Calculated properties

ruthenium native-oxide model, a disordered RuO2 layer on Ru(0001) with an OH density of 3.8 per nm², against amorphous SiO2 with an OH density of 4.1 per nm², initial uptake of bis(tert-butylimido)bis(dimethylamido)molybdenum with no inhibitor, precursor pressure of 10 Pa
functional: transition-state theory on r2SCAN+rVV10 (no better than guessing on published processes)
remark: this method missed its lab check on sticking probabilities; first steps on ideal surfaces, not a film's selectivity; one patch of a glass that a learned potential made; the slab has a lower form; this approach missed its lab check on selectivity; uptake on SiO2 may be too high; uptake on oxidised Ru may be too high
log10 of the uptake rate on oxidised Ru over that on SiO2 at 150 °C: 0.0
log10 of the uptake rate on oxidised Ru over that on SiO2 at 250 °C: 0.0
log10 of the uptake rate on oxidised Ru over that on SiO2 at 350 °C: 0.0